Relaxed structures from a DFT study of these cases:
- an O vacancy with added N near the interface of amorphous SiO2 on amorphous InGaZnO4 (model 2)
- an O vacancy near the interface of amorphous SiO2 on amorphous InGaZnO4 (model 2)

They can include metastable forms and reference structures, such as a clean host or a free molecule. Learned potentials proposed many of the starting structures, and made any amorphous part.

A periodic cell (Ga20In20NO149Si35Zn20, charge +5), relaxed in HSE06:
245
Lattice="11 0 0 0 11 0 0 0 26.7144" pbc="T T T"
O 3.781 9.242 0.047
O 6.474 1.095 0.381
O 7.333 3.506 0.461
O 6.574 6.68 0.527
Zn 5.329 10.57 0.725
O 6.722 9.22 0.803
Ga 2.361 10.798 0.971
Zn 10.301 3.865 1.12
Zn 8.104 0.932 1.292
O 1.133 1.205 1.29
Zn 2.798 7.774 1.281
O 9.911 7.807 1.365
O 1.44 9.323 1.539
O 3.956 6.35 1.675
O 9.385 2.306 1.828
O 3.924 0.15 1.899
O 8.835 5.229 1.945
Zn 1.877 2.708 2.237
In 8.368 8.872 2.16
O 0.733 4.533 2.261
Zn 10.871 6.448 2.334
O 9.047 10.733 2.376
In 5.739 6.599 2.507
Zn 10.664 0.833 2.688
In 7.74 3.428 2.67
O 1.576 7.142 2.934
O 3.35 3.544 2.977
In 2.832 5.496 3.264
O 7.445 7.562 3.441
O 6.389 2.13 3.51
Ga 1.484 8.871 3.596
Ga 4.451 10.473 3.585
O 6.674 5.099 3.664
O 0.67 2.133 3.825
Ga 8.479 5.883 3.789
O 3.372 9.007 3.783
O 6.303 10.335 3.846
O 0.514 10.386 4.02
Zn 4.555 2.588 4.095
In 0.045 4.054 4.202
O 10.195 6.36 4.275
O 9.004 3.953 4.381
O 4.417 6.48 4.395
O 3.768 0.759 4.712
Ga 6.984 0.874 4.704
Zn 1.737 0.935 4.89
Zn 6.824 8.697 5.145
Zn 9.87 10.656 5.21
O 1.58 4.987 5.28
Ga 5.651 5.302 5.36
Ga 3.616 7.923 5.441
O 8.649 1.179 5.475
O 1.58 8.181 5.516
O 4.455 3.872 5.634
O 8.609 9.251 5.794
O 5.01 9.14 5.979
O 6.511 6.84 6.181
Ga 2.732 3.898 6.332
In 0.177 6.529 6.272
O 6.17 1.111 6.398
O 2.295 2.091 6.426
In 8.936 3.371 6.447
O 6.967 4.327 6.39
O 0.315 0.149 6.552
In 4.354 0.109 6.713
Ga 1.146 9.52 6.812
O 9.427 5.468 6.861
O 3.732 6.858 6.995
Ga 7.673 5.913 7.334
Zn 7.89 0.645 7.428
Zn 6.09 2.925 7.412
O 10.803 3.172 7.394
O 2.768 9.913 7.443
Ga 0.825 1.671 7.519
Zn 5.386 7.799 7.558
O 10.84 8.437 7.569
Ga 8.978 8.849 7.561
O 8.018 2.457 8.126
O 2.725 4.288 8.103
O 0.951 6.191 8.262
O 8.161 7.453 8.362
Ga 2.89 6.167 8.487
O 8.522 10.299 8.541
O 4.386 0.718 8.707
Zn 0.18 4.487 8.914
Zn 3.279 2.583 8.981
O 7.166 5.285 9.049
O 1.587 1.5 9.14
O 5.311 3.197 9.095
O 5.402 8.864 9.068
Ga 0.573 7.888 9.404
In 3.552 9.798 9.387
O 2.477 7.801 9.622
O 4.248 6.007 9.797
Ga 8.579 2.777 9.875
Ga 8.637 6.22 9.871
Ga 5.627 4.787 9.98
O 9.915 1.533 10.089
O 0.419 9.659 10.097
Zn 9.681 10.577 10.11
O 9.461 4.444 10.154
O 10.194 7.16 10.307
In 5.272 1.48 10.546
Ga 0.613 1.965 10.618
In 6.739 8.853 10.617
O 0.969 3.815 10.817
O 3.605 2.637 10.928
O 7.324 2.197 11.107
O 7.75 7.073 11.248
O 3.38 10.585 11.237
Ga 3.646 7.096 11.265
O 6.004 10.713 11.314
O 8.558 9.706 11.507
Ga 2.647 3.897 11.744
O 5.871 4.767 11.789
In 1.449 10.115 11.848
Zn 10.495 4.661 11.993
O 5.233 7.939 11.986
O 0.815 1.106 12.188
O 2.974 5.649 12.26
In 9.537 7.956 12.329
O 2.611 8.242 12.359
In 7.488 0.369 12.549
Zn 6.911 3.409 12.71
O 10.688 6.321 12.839
In 6.631 6.368 12.909
In 4.2 9.642 12.991
Zn 1.353 7.04 13.262
O 0.208 9.061 13.355
O 6.122 1.871 13.485
O 2.444 3.442 13.493
O 10.281 3.442 13.605
O 8.05 4.739 13.571
O 8.931 0.676 13.853
O 8.062 7.598 13.872
O 2.345 10.454 13.901
In 0.86 2.091 14.003
O 5.584 10.53 14.189
In 3.378 5.052 14.345
O 5.192 6.195 14.478
Si 9.155 4.101 14.607
Si 1.03 9.824 14.575
Si 5.564 1.045 14.782
O 0.087 0.06 15.051
O 2.08 6.487 15.074
O 4.106 1.59 15.216
Si 9.444 10.962 15.178
Si 8.08 8.104 15.415
O 8.89 9.478 15.358
O 8.323 3.023 15.471
O 3.927 8.236 15.591
O 9.89 5.053 15.701
O 1.595 2.442 15.819
Si 5.204 7.239 15.762
O 6.514 8.136 15.847
O 1.328 8.864 15.824
O 6.554 1.193 16.052
Si 2.438 7.726 16.07
Si 3.126 2.409 16.191
O 3.774 4.004 16.241
O 9.119 0.753 16.525
Si 7.953 1.855 16.521
O 8.81 7.217 16.516
Si 9.476 5.86 17.047
O 4.937 6.269 17.021
Si 4.699 4.729 17.434
O 6.094 3.977 17.465
O 2.507 7.365 17.618
O 3.208 1.886 17.699
O 8.421 5.04 17.936
O 7.969 2.402 18.033
O 10.675 6.248 18.059
O 0.776 0.766 18.438
Si 7.43 3.87 18.377
Si 2.064 1.726 18.814
O 3.991 4.615 18.857
Si 2.637 7.794 19.166
O 9.864 9.777 19.231
O 1.479 3.142 19.304
O 3.038 9.352 19.32
Si 10.895 0.003 19.565
Si 10.908 6.527 19.641
O 1.221 7.441 19.836
O 7.144 3.982 19.937
O 3.765 6.958 19.95
O 2.921 0.984 19.985
Si 3.896 5.391 20.281
O 0.085 5.105 20.408
O 9.723 7.386 20.351
Si 2.596 10.466 20.396
O 10.018 1.063 20.452
Si 9.323 8.928 20.533
Si 1.254 4.016 20.636
O 1.011 10.369 20.583
O 7.734 8.983 20.944
O 2.614 4.789 21.047
O 5.191 5.197 21.2
Si 6.62 4.489 21.347
O 0.919 2.987 21.844
O 9.873 9.832 21.831
O 3.34 10.222 21.81
Si 9.51 0.452 21.86
O 7.672 5.506 22.012
O 7.891 0.423 22.053
O 6.461 3.178 22.295
Si 7.385 9.88 22.256
O 5.788 9.785 22.496
Si 4.513 10.661 22.756
O 4.825 1.199 23.026
O 10.234 1.27 23.055
Si 0.607 2.118 23.125
Si 8.462 5.685 23.389
O 1.77 0.991 23.463
Si 5.602 2.571 23.468
O 9.724 4.651 23.459
O 9.181 7.15 23.482
O 7.96 9.454 23.714
O 4.413 3.572 23.959
O 3.776 10.249 24.329
O 0.556 3.107 24.431
O 0.946 5.766 24.404
Si 8.991 8.447 24.402
Si 10.846 4.568 24.592
O 7.499 5.431 24.649
Si 2.57 0.552 24.762
O 6.513 2.288 24.797
O 3.146 7.446 24.768
O 10.335 9.116 24.983
O 5.596 8.362 25.215
Si 4.021 8.72 25.253
Si 3.751 3.442 25.416
Si 2.175 6.21 25.35
O 3.121 1.89 25.49
O 2.906 4.789 25.722
O 8.192 7.932 25.767
O 1.771 10.718 25.878
O 10.156 4.66 26.089
O 10.288 0.86 26.217
N 0.278 1.322 26.231
Si 6.287 2.562 26.376
Si 6.703 8.045 26.363
O 4.852 3.279 26.593
In 8.123 5.374 26.55
O 1.531 6.935 26.66
In 0.201 8.554 26.675
